1. single gas-phase pair of neutral Si and Mn atoms, lowest state found, head-on (180° c.m. scattering), c.m. energies: scalar-relativistic LDA (remark: not checked against measurements) r_min at 1 eV 1.577 Å, r_min at 3 eV 1.502 Å, r_min at 10 eV 1.338 Å, r_min at 30 eV 1.127 Å, r_min at 100 eV 0.889 Å, r_min at 300 eV 0.670 Å
2. single gas-phase pair of neutral Ne and Au atoms, lowest state found, head-on (180° c.m. scattering), c.m. energies: scalar-relativistic Hartree-Fock (remark: not checked against measurements) r_min at 1 eV 2.168 Å, r_min at 3 eV 1.831 Å, r_min at 10 eV 1.512 Å, r_min at 30 eV 1.259 Å, r_min at 100 eV 0.988 Å, r_min at 300 eV 0.751 Å
3. single gas-phase pair of neutral Si and Au atoms, lowest state found, head-on (180° c.m. scattering), c.m. energies: scalar-relativistic CCSD(T) (remark: not checked against measurements) r_min at 1 eV 1.729 Å, r_min at 3 eV 1.656 Å, r_min at 10 eV 1.503 Å, r_min at 30 eV 1.302 Å, r_min at 100 eV 1.051 Å, r_min at 300 eV 0.819 Å
4. single gas-phase pair of neutral Se and Os atoms, lowest state found, head-on (180° c.m. scattering), c.m. energies: scalar-relativistic LDA (remark: not checked against measurements; lacks spin-orbit coupling, which matters here) r_min at 1 eV 1.685 Å, r_min at 3 eV 1.640 Å, r_min at 10 eV 1.531 Å, r_min at 30 eV 1.369 Å, r_min at 100 eV 1.141 Å
5. single gas-phase pair of neutral Hf and Re atoms, lowest state found, head-on (180° c.m. scattering), c.m. energies: scalar-relativistic LDA (remark: not checked against measurements; lacks spin-orbit coupling, which matters here) r_min at 1 eV 1.674 Å, r_min at 3 eV 1.631 Å, r_min at 10 eV 1.530 Å, r_min at 30 eV 1.384 Å, r_min at 100 eV 1.176 Å
6. single gas-phase pair of neutral N and Ne atoms, lowest state found, head-on (180° c.m. scattering), c.m. energies: scalar-relativistic LDA (remark: not checked against measurements) r_min at 1000 eV 0.2634 Å, r_min at 3000 eV 0.1445 Å
7. single gas-phase pair of neutral Hg and Tl atoms, lowest state found, head-on (180° c.m. scattering), c.m. energies: scalar-relativistic LDA (remark: not checked against measurements; lacks spin-orbit coupling, which matters here) r_min at 1 eV 2.251 Å, r_min at 3 eV 2.089 Å, r_min at 10 eV 1.854 Å, r_min at 30 eV 1.610 Å, r_min at 100 eV 1.327 Å
8. an isolated pair of neutral Sc and Kr atoms, lowest electronic state found, head-on collision, by centre-of-mass energy: scalar-relativistic LDA (remark: not checked against measurements) r_min at 1000 eV 0.548 Å, r_min at 3000 eV 0.3796 Å
9. an isolated pair of neutral In and Hg atoms, lowest electronic state found, head-on collision, by centre-of-mass energy: scalar-relativistic Hartree-Fock (remark: not checked against measurements) r_min at 1000 eV 0.766 Å, r_min at 3000 eV 0.562 Å
10. an isolated pair of neutral Ti and Os atoms, lowest electronic state found, head-on collision, by centre-of-mass energy: scalar-relativistic r²SCAN (remark: not checked against measurements; r2SCAN's free Ti atom has a configuration that isn't the lowest in CCSD(T); lacks spin-orbit coupling, which matters here) r_min at 1 eV 1.515 Å, r_min at 3 eV 1.477 Å, r_min at 10 eV 1.387 Å, r_min at 30 eV 1.247 Å, r_min at 100 eV 1.043 Å
11. single gas-phase pair of neutral O and Rb atoms, lowest state found, head-on (180° c.m. scattering), c.m. energies: scalar-relativistic ωB97M-V (remark: not checked against measurements) r_min at 1000 eV 0.4241 Å, r_min at 3000 eV 0.2747 Å
12. an isolated pair of neutral Ar and Sc atoms, lowest electronic state found, head-on collision, by centre-of-mass energy: scalar-relativistic MP2 (remark: not checked against measurements) r_min at 1000 eV 0.471 Å, r_min at 3000 eV 0.3068 Å